Calculated properties

Within derived from diffusion Monte Carlo on cohesion (with LDA's fixed nodes) and from the RPA on formation and cohesion (on r2SCAN's orbitals), BAsO3 in R3 is found to have a cohesive-energy deficit in the random-phase approximation (RPA) of 0.25 eV per atom.

Within derived from diffusion Monte Carlo on cohesion (with LDA's fixed nodes) and from the RPA on formation and cohesion (on r2SCAN's orbitals), B6S in Pbcm is found to have a cohesive-energy deficit in the random-phase approximation (RPA) of 0.39 eV per atom.

Mg2CaN2 in P-3m1 was studied in derived from diffusion Monte Carlo on cohesion (with LDA's fixed nodes) and from the RPA on formation and cohesion (on r2SCAN's orbitals), where its cohesive-energy deficit in the random-phase approximation (RPA) equals 0.16 eV per atom.

B3AsO6 in R3 was studied in derived from diffusion Monte Carlo on cohesion (with LDA's fixed nodes) and from the RPA on formation and cohesion (on r2SCAN's orbitals), where its cohesive-energy deficit in the random-phase approximation (RPA) equals 0.35 eV per atom.

Be3Al2C3 in P3m1 was studied in derived from diffusion Monte Carlo on cohesion (with LDA's fixed nodes) and from the RPA on formation and cohesion (on r2SCAN's orbitals), where its cohesive-energy deficit in the random-phase approximation (RPA) equals 0.25 eV per atom.

Mg4CN4 in Pnma was studied in derived from diffusion Monte Carlo on cohesion (with LDA's fixed nodes) and from the RPA on formation and cohesion (on r2SCAN's orbitals), where its cohesive-energy deficit in the random-phase approximation (RPA) equals 0.17 eV per atom.

C9S in C2/m was studied in derived from diffusion Monte Carlo on cohesion (with LDA's fixed nodes) and from the RPA on formation and cohesion (on r2SCAN's orbitals), where its cohesive-energy deficit in the random-phase approximation (RPA) equals 0.49 eV per atom.

Within derived from diffusion Monte Carlo on cohesion (with LDA's fixed nodes) and from the RPA on formation and cohesion (on r2SCAN's orbitals), 2H-SiC in P6_3mc is found to have a cohesive-energy deficit in the random-phase approximation (RPA) of 0.38 eV per atom.

Within derived from diffusion Monte Carlo on cohesion (with LDA's fixed nodes) and from the RPA on formation and cohesion (on r2SCAN's orbitals), ilmenite-type MgSiO3 is found to have a cohesive-energy deficit in the random-phase approximation (RPA) of 0.25 eV per atom.

Within derived from diffusion Monte Carlo on cohesion (with LDA's fixed nodes) and from the RPA on formation and cohesion (on r2SCAN's orbitals), LiI in P6_3/mmc is found to have a cohesive-energy deficit in the random-phase approximation (RPA) of 0.18 eV per atom.

Within derived from diffusion Monte Carlo on cohesion (with LDA's fixed nodes) and from the RPA on formation and cohesion (on r2SCAN's orbitals), Si2O3I2 in P321 is found to have a cohesive-energy deficit in the random-phase approximation (RPA) of 0.30 eV per atom.

Within derived from diffusion Monte Carlo on cohesion (with LDA's fixed nodes) and from the RPA on formation and cohesion (on r2SCAN's orbitals), AlB3C3 in R-3c is found to have a cohesive-energy deficit in the random-phase approximation (RPA) of 0.40 eV per atom.